Computed values

compound  system  theory  remark  result
SiO$_2$-covered 4H-SiC(1$\bar{1}$00)  C atom (bonded to 1 C at 1.56 Å and 3 Si at 1.90 to 1.95 Å; bonded to the added C; 1.1 Å into the 4H-SiC from the interface) at interstitial C (charge -1; spin moment 1 μB; 0.9 Å into the 4H-SiC from the interface) in a stack  PBEsol ΔSCF on HSE06 geometries  atoms' shifts narrowly missed their lab check; one small model of the interface; includes a wider rearrangement of the stack; atoms move off their sites  C 1s core-level shift in the initial-state approximation, relative to the average for atoms inside the 4H-SiC in the absence of the defect 0.26 eV; screening contribution to the C 1s binding-energy shift, referenced to the average peak position inside the 4H-SiC without the defect 0.03 eV
Ru(0001) slab with an ordered (2×2) overlayer of O adatoms in threefold hcp positions (¼ monolayer)  C atom (bonded to H, 2 C and Ru; one of 7 alike) of intact adsorbed Ru(EtCp)2, at a coverage of 0.99/nm²  r2SCAN ΔSCF on r2SCAN+rVV10 geometries  not checked against measurements  initial-state part of the C 1s shift (relative to C bonded to H, 2 C and Ru in gaseous Ru(EtCp)2, a mean over 7 such atoms, after adding the adsorbate-free surface's work function) 1.39 eV
hydroxylated hexagonal La2O3(0001), with 10.0 OH per nm²  C atom (in C2H3O2; bonded to 3 H and C) of reacted acetic acid (split into C2H3O2 (on La) and H (on O)), coverage 0.83 per nm²  r2SCAN ΔSCF on r2SCAN+rVV10 geometries  not checked against measurements; one of several forms of this termination; the surface is metastable, as it has a lower form; other products may be lower  initial-state contribution to the C 1s core-level shift relative to C bonded to 3 H and C in gas-phase AcOH -0.92 eV
θ-TaN(0001), with a full layer of NH in the places of the next N  C atom (in C6H18HfN3; bonded to 3 H and N; one of 6 alike) of the adsorbed product of the step N-H* + Hf(NMe2)4 → N-Hf(NMe2)3* + HNMe2, at a coverage of 1.12/nm²  r2SCAN ΔSCF on r2SCAN+rVV10 geometries  not checked against measurements; an idealized termination; the program warned about the relaxation's electronic state; the slab is probably too thin, so it may be 0.4 eV off; the product may have lower forms  initial-state part of the C 1s shift (relative to C bonded to 3 H and N in gaseous Hf(NMe2)4, a mean over 8 such atoms, after adding the adsorbate-free surface's work function) -1.05 eV
bare Ge(100) in the p(2×2) buckled-dimer reconstruction  C atom (bonded to O and Co; one of 5 alike) of intact adsorbed dicobalt hexacarbonyl tert-butylacetylene, at a coverage of 0.78/nm²  r2SCAN ΔSCF on r2SCAN+rVV10 geometries  not checked against measurements; partly dissociated, with a bond stretched by over 18%  initial-state part of the C 1s shift (relative to C bonded to O and Co in gaseous CCTBA, a mean over 6 such atoms) 0.27 eV
bare amorphous Al$_2$O$_3$ substrate  C atom (in C5H7O2; bonded to O and 2 C; one of 2 alike) of reacted acetylacetone (enol) (split into C5H7O2 (on Al) and H (on O)), at a coverage of 0.90/nm²  r2SCAN ΔSCF on r2SCAN+rVV10 geometries  not checked against measurements; one small patch, and a learned potential made the glass; other products may be lower  initial-state part of the C 1s shift (relative to C bonded to O and 2 C in gaseous Hacac, C-O 1.25 Å, C-C 1.43 to 1.50 Å) 1.45 eV
bare Cu(111)  C atom (bonded to 3 H and C; one of 4 alike) of intact adsorbed Zr(NEtMe)4, coverage 0.67 per nm²  r2SCAN ΔSCF on r2SCAN+rVV10 geometries  not checked against measurements  initial-state part of the C 1s shift (relative to C bonded to 3 H and C in gaseous Zr(NEtMe)4, after adding the adsorbate-free surface's work function) 1.36 eV